{"compound": "ZB indium(III) phosphide", "system": "W substituting for In, ground-state structure at each charge state q", "method": "r2SCAN meta-GGA", "isotropic principal value of the elastic dipole (positive if it expands the crystal) (charge +1, Fermi level at the valence band top) [eV]": -3.2}
{"compound": "bare TiN(100)", "system": "one impact of a neutral 50 eV Ar atom, incident at 75° from the normal, on a line that passes 1.63 Å from N at the top and 1.45 Å from Ti 0.2 Å below the top, slab at 0 K, at the moment of the greatest force on the projectile", "method": "r2SCAN meta-GGA", "remark": "not checked against measurements; one trajectory, not a mean", "potential energy (relative to the slab at rest and the projectile far away) [eV]": 3.57}
{"compound": "a-InZnO (In:Zn = 1:2)", "system": "Zn atom (bonded to 4 O; 3.50 Å from the defect) at an O vacancy holding one H (charge +1; as H on metal; the missing O was bonded to 2 In and 1 Zn; nearest metals Zn at 1.8 Å, In at 2.0 Å, In at 2.3 Å, In at 3.2 Å and Zn at 3.5 Å)", "method": "r2SCAN meta-GGA", "remark": "not checked against measurements; a learned potential made the glass; without the cell's charged background, about 0.2 eV higher per unit of positive charge; with the core hole its sign may differ", "initial-state Zn 1s binding-energy shift (relative to its element's mean in the defect-free film) [eV]": -0.18, "initial-state Zn 1s binding-energy shift (relative to the same atom without the defect) [eV]": 0.03}
{"compound": "reaction Ru(acac)2(CO)2* → Ru(CH3C(O)CC(CH3)O)(acac)(CO)2* + H* on Al-terminated RuAl(100) precovered with 4.3 C2H5 per nm²", "system": "1.61 nm² cell, acac: acetylacetonate", "method": "optB88-vdW//rev-vdW-DF2", "remark": "the same calculation in rev-vdW-DF2 missed its lab check on clean surfaces' barriers; any barrier to entering the layer is left out", "energy of the transition state relative to the gas-phase reactant [eV]": -1.49}
{"compound": "β-Si3N4(0001) surface with 6.0 NH2/nm² and 6.0 NH/nm²", "system": "reaction N-SiH(NMe2)2* + NH2 → N-SiH(NMe2)(NMeCH2)* + NH3 (hydrogen abstraction by a radical; following N-H* + SiH(NMe2)3 → N-SiH(NMe2)2* + HNMe2; the grafted Si is bonded to one NH of the surface), periodic cell with a 1.50 nm² cross section", "method": "r²SCAN+rVV10", "N-H distance at the transition state (a bond that the reaction forms) [Å]": 1.60, "C-H distance at the transition state (a bond that the reaction breaks) [Å]": 1.18}
{"compound": "a-InGaZnO4", "system": "reaction Ga-O + NH3 → Ga-NH2 + H-O of one molecule with one Ga-O bond, one typical bond, r(Ga–O) = 1.84 Å, CN(attacked Ga) = 4 O, CN(leaving O) = 2 Ga + 1 Zn, θ at O = 115°, 122° relative to the bond", "method": "r²SCAN+rVV10", "remark": "a learned potential made the glass; the attacked bond doesn't fully break", "computed gap of the cell at Γ (at the transition state) [eV]": 1.46, "computed gap of the cell at Γ (in the product) [eV]": 1.55}
{"compound": "amorphous In-Ga oxide (In:Ga = 3:1)", "system": "O atom (bonded to 3 In at 2.05 to 2.22 Å), defect-free, quenched sample 8", "method": "LAK on r²SCAN geometries", "remark": "such values missed their lab check; a learned potential made the glass", "quadrupole coupling C_Q of ¹⁷O [MHz]": 4.58}
{"compound": "intermediate in the aqueous cleavage of the W-N bond of WO2(OH)-NHWO2OH (a cluster model of the oxidised surface of a nitride of W) by F⁻", "system": "3 further explicit waters, etchant at 1 mol/L, a path on which the metal first binds the new group; at this point: with the bond whole and a new group other than water on the metal", "method": "ωB97M-V/SMD//B3LYP-D4", "W-N Wiberg bond order (bond to the leaving group)": 0.55, "intrinsic atomic orbital charge on the central W [e]": 2.07, "intrinsic atomic orbital charge on the leaving N [e]": -0.97, "W-F Wiberg bond order (new bond)": 0.44}
{"compound": "trigonal ditantalum nitride (Ta2N)", "space_group": "P-3m1, no. 164", "system": "free-standing wire, 0.62 nm across and running along [10-10],, periodic Ta8N4 cell of 12 atoms, competing spin-polarized solution, site moments reaching 0.12 μ_B and adding up to 0.84 μ_B per cell", "method": "PBEsol on rescaled r²SCAN geometries", "relative energy per 12-atom cell (above its spin state with moments of up to 0.05 μB that sum to 0.34 μB) [eV]": -0.006}
{"compound": "bare In0.5Ga0.5As(110)", "system": "O atom (bonded to Ru) of intact adsorbed RuO4, coverage 0.69 per nm²", "method": "r²SCAN ΔSCF on r²SCAN+rVV10 geometries", "remark": "not checked against measurements; the alloy is an ordered stand-in; a bond of the surface opens; less sure, as electrons probably drifted into a level that the hole pulls down", "core-level O 1s binding-energy shift (relative to O bonded to Ru in gaseous RuO4) [eV]": -3.32, "final-state (screening) part of the O 1s shift (relative to O bonded to Ru in gaseous RuO4) [eV]": -2.84}
{"compound": "wurtzite Al0.67Sc0.33N alloyed with Ca and Hf at 4.17% and 4.17% of the cation sites, respectively", "system": "fully relaxed, single Al28Sc16Hf2Ca2N48 SQS", "method": "DFT (PBEsol)", "remark": "the same calculation in r2SCAN+rVV10 missed its lab check", "electromechanical coupling kt² [%]": 26.7}
{"compound": "amorphous HfO2 with 6.7 OH per nm²", "system": "band of the rock of CH3 bonded to Si (the highest in wavenumber of 3 such; 3 modes per cell) at the reacting site after the step O-H* + SiMe3(NMe2) → O-SiMe3* + HNMe2, 1.2 nm² cell", "method": "DFT (PBEsol)", "remark": "not checked against measurements; one small patch, and a learned potential made the glass; the product may have lower forms", "infrared intensity (per cell, field normal to the surface) [km/mol]": 25}